Calculated properties

Q: What does rev-vdW-DF2 give for the band of the O-H stretch of weakly hydrogen-bonded OH bonded to Si (the higher in wavenumber of 2 such; 2 modes per cell) at the reacting site before the step O-H* + HfCp2Me2 → O-Hf(C5H5)2Me* + CH4 on hydroxylated α-cristobalite SiO2(101) (single silanols, 4.9 OH/nm²) (1.6 nm² cell)?
A: The mean internuclear distance r of the bonds taking part in the stretch is 0.976 Å.

Task: estimate the PBEsol result for the band of the antisymmetric C-H stretch of CH3 bonded to Al (2 modes per cell) at the reacting site before the step AlMe2* → AlMe* + Me* (earlier: AlMe3 monomer dissociates at its bond to Me) on bare Ru(0001) (1.0 nm² cell) (remark: one Me had left the Al atom beforehand, which the equation doesn't show; other bonds also changed, which the equation doesn't show).
Answer: mean internuclear distance r of the bonds taking part in the stretch 1.103 Å

Task: estimate the PBEsol result for the band of the C-H stretch of CH3 bonded to Si (the lower in wavenumber of 2 such; one mode per cell) at the reacting site after the step SiMe3Cl → SiMe3* + Cl* on adsorbate-free α-Al2O3(0001) (1.4 nm² cell) (remark: other bonds also changed, which the equation doesn't show; the product may have lower forms).
Answer: mean internuclear distance r of the bonds taking part in the stretch 1.123 Å

Q: What does PBEsol give for the band of the Ga-O stretch of OH bonded to Ga (one mode per cell) at the reacting site after the step O-H* + SiMe3(NMe2) → O-SiMe3* + HNMe2 on amorphous InGaZnO4 surface with 6.9 OH groups per nm² (1.2 nm² cell) (remark: one small patch, and a learned potential made the glass; the product may have lower forms)?
A: The mean internuclear distance r of the bonds taking part in the stretch is 1.830 Å.

Task: estimate the r2SCAN+rVV10 result for the band of the antisymmetric Si-N stretch of N bonded to Hf and two Si (one mode per cell) at the reacting site before the step N-HfCl(NH2)2* + NH3 → N-Hf(NH2)3* + HCl (earlier: HfCl4 binds at N-H and loses Cl as HCl, then NH3 replaces the grafted group's Cl with NH2, releasing HCl (twice)) on NH2/NH-terminated β-Si3N4(0001) (6.0 NH2 nm⁻², 6.0 NH nm⁻²) (1.5 nm² cell).
Answer: mean internuclear distance r of the bonds taking part in the stretch 1.689 Å, Cartesian spring constant between the bonded atoms along the internuclear axis 21.3 eV/Å² and participation of the named motion in the band 65 %

Task: estimate the r2SCAN+rVV10 result for the band of the O-H stretch of OH bonded to two Hf (the lower in wavenumber of 2 such; one mode per cell) at the reacting site before the step O-H* + O-HfCl3* → (O)2HfCl2* + HCl (earlier: HfCl4 binds at O-H and loses Cl as HCl) on amorphous HfO2 with 6.7 OH per nm² (1.2 nm² cell) (remark: one small patch, and a learned potential made the glass).
Answer: mean internuclear distance r of the bonds taking part in the stretch 0.965 Å and Cartesian spring constant between the bonded atoms along the internuclear axis 47.8 eV/Å²

Task: estimate the rev-vdW-DF2 result for the band of the symmetric Mo-N stretch of NH2 bonded to two Mo (2 modes per cell) at the reacting site after the step N2H4 → NH2* + NH2* (N2H4 dissociates at its N-N bond) on clean Mo(110) (1.1 nm² cell) (remark: the product may have lower forms).
Answer: mean internuclear distance r of the bonds taking part in the stretch 2.178 Å

Q: What does r2SCAN+rVV10 give for the band of the antisymmetric Hf-Cl stretch of Cl bonded to Hf (one mode per cell) at the reacting site after the step O-H* + O-HfCl3* → (O)2HfCl2* + HCl (earlier: HfCl4 binds at O-H and loses Cl as HCl) on Si(100)-(2×1) with coadsorbed OH and H (one pair per dimer, all OH along one edge of the dimer row) (1.2 nm² cell) (remark: the product may have lower forms)?
A: The mean internuclear distance r of the bonds taking part in the stretch is 2.331 Å and the Cartesian spring constant between the bonded atoms along the internuclear axis is 15.1 eV/Å².